{"formula": "SbFeO3", "sg": "Pm", "xc": "PBEsol", "remark": "not the ground state", "max. atomic spin moment m_s [μB]": 3.643}
{"formula": "Sc₂TiGeN", "sg": "P4/mmm", "xc": "PBEsol", "min. optical phonon freq. at Γ (imag. as negative) [cm^-1]": 111.3}
{"formula": "CaAuLi", "sg": "Imm2", "case": "under 6 GPa", "xc": "r2SCAN+SOC", "average volume per atom [Å³ per atom]": 19}
{"formula": "Al₂Si₂S₃O₃", "sg": "P1", "xc": "SevenNet-0 (machine-learned potential)", "elastic-constant Debye temperature T_D [K]": 490.1}
{"formula": "LaHfCu2", "sg": "P4/mmm", "xc": "r²SCAN", "average volume per atom [Å³ per atom]": 20}
{"formula": "Ba2YAuO6", "sg": "Fm-3m", "xc": "RPA@r2SCAN", "heat of formation [eV per atom]": -2.3}
{"formula": "Cs₄Bi₃SbN₄", "sg": "Cm", "xc": "TM", "mean density of states in a window of roughly ±0.4 eV centred on E_F [states/eV per atom]": 0.601}
{"formula": "titanium tritelluride (TiTe₃)", "sg": "P4/mmm", "xc": "HSE06", "elastic tensor component C44 [GPa]": -3.33, "max. atomic spin moment m_s [μB]": 1.810}
{"formula": "NbPt3", "sg": "P4/mmm", "xc": "PBEsol+DMFT", "largest local d moment surviving at long times in the paramagnet [μB]": 0.071, "largest instantaneous d-shell magnetic moment [μB]": 1.710, "ratio of the quasiparticle effective mass to the band mass": 1.033}
{"formula": "K₂SF₆", "sg": "Fm3̄m", "xc": "PBEsol", "remark": "without LO-TO splitting", "top zone-centre optical mode [cm^-1]": 536}
{"formula": "silver aluminium selenide (AgAlSe₂)", "sg": "P4̄m2", "case": "+1.2% (001) biaxial strain", "xc": "HSE06", "calculated band gap [eV]": 1.8, "experiment": "unstrained AgAlSe2 (chalcopyrite, I-42d): band gap 2.55 eV"}
{"formula": "ordered RhBiSe₀.₇₅S₀.₂₅", "sg": "R3", "case": "+0.8% strain applied along the [112̄0] axis", "xc": "PBEsol", "average volume per atom [Å³ per atom]": 20}
{"formula": "SrLa2TiO6", "sg": "R-3", "xc": "GW (G₀W₀@PBE)", "calculated band gap [eV]": 5.1}
{"formula": "KNaRb2Se2", "sg": "P4mm", "xc": "SevenNet-l3i5 (machine-learned potential)", "remark": "without LO-TO splitting", "top zone-centre optical mode [cm^-1]": 178}
{"formula": "GeSbSe₃", "sg": "R3̄", "xc": "SevenNet-0+D3(BJ) (machine-learned potential)", "bulk modulus [GPa]": 22}
{"formula": "TiSiC₂", "sg": "R3m", "case": "+2% (0001) biaxial strain", "xc": "r2SCAN+D3(BJ)", "E(ε) − E(0) [meV atom⁻¹]": 11.83, "average in-plane stress (tensile positive) [GPa]": 7.922}
{"formula": "AgNS3", "sg": "R3m", "xc": "r²SCAN", "density [g/cm3]": 3.626, "mean nearest-neighbour (NN) spacing [Å]": 1.895, "Ag–neighbour distance averaged over the 16 closest atoms [Å]": 3.432}
{"formula": "Al4NP2As", "sg": "P-4m2", "case": "on the lattice of Ga4NP2As", "xc": "r²SCAN", "calculated E_g^dir [eV]": 1.247}
{"formula": "infinite-layer LaNiO₂", "case": "-2.4% biaxial (001) strain at constant perpendicular cell length", "xc": "HSEsol", "remark": "doubtful; without LO-TO splitting", "top zone-centre optical mode [cm^-1]": 652}
{"formula": "CuTlGeS₄", "sg": "I4̄", "xc": "PBEsol", "elastic-constant Debye temperature T_D [K]": 229.5}
{"formula": "ScInCO", "sg": "P6₃mc", "xc": "MS0", "heat of formation [eV per atom]": -1.2}
{"formula": "Au5GeSb", "sg": "P4/mmm", "xc": "MACE-MPA-0 (machine-learned potential)", "G_H [GPa]": 8.11, "Young's modulus E in the Hill approximation [GPa]": 23.64, "elastic tensor component C11 [GPa]": 109.5, "elastic tensor component C12 [GPa]": 80.78, "elastic tensor component C13 [GPa]": 91.32, "elastic tensor component C33 [GPa]": 114.8}
{"formula": "BaVNiP₂", "sg": "I4̄m2", "xc": "PBEsol", "cell parameter a [Å]": 3.860, "c lattice constant [Å]": 12.51, "density [g/cm3]": 5.504, "mean nearest-neighbour (NN) spacing [Å]": 2.499, "minimum first-shell distance around V [Å]": 2.294, "longest V bond length in the first coordination shell [Å]": 2.294}
{"formula": "B₃N₂P", "sg": "I4̄m2", "xc": "GAM", "bulk modulus [GPa]": 253}
{"formula": "RbNaAuSb", "sg": "Ama2", "xc": "PET-OMAD-S (machine-learned potential)", "bulk modulus [GPa]": 19}
{"formula": "orthorhombic tungsten monoboride", "xc": "PET-MAD-S 1.6 (machine-learned potential)", "min. optical phonon freq. at Γ (imag. as negative) [cm^-1]": 147.9}
{"formula": "YNi₃Ga₂", "sg": "Cmmm", "xc": "PET-OMat-S (machine-learned potential)", "bulk modulus [GPa]": 124}
{"formula": "Pb2Sn2HgS5", "sg": "Cm", "case": "-0.75% biaxial strain in the (010) plane", "xc": "r2SCAN+rVV10", "E(ε) − E(0) [meV atom⁻¹]": 0.935, "average in-plane stress (tensile positive) [GPa]": -0.806}
{"formula": "aluminum (Al)", "sg": "P6/mmm", "xc": "r²SCAN", "remark": "without LO-TO splitting", "top zone-centre optical mode [cm^-1]": 343}
{"formula": "LiCo₂P₂", "sg": "I4/mmm", "case": "lattice parameters set to MgCo₂P₂ values", "xc": "PBEsol", "mean density of states in a window of roughly ±0.2 eV centred on E_F [states/eV per atom]": 0.596}
{"formula": "AuCu₂SbS₄", "sg": "I4̄2m", "case": "-1% strain applied along the [001] axis", "xc": "r²SCAN", "mean transverse strain ε_trans [%]": 0.402}
{"formula": "CaAl₃", "sg": "Fm3̄m", "xc": "PBEsol", "heat of formation [eV per atom]": 0.0}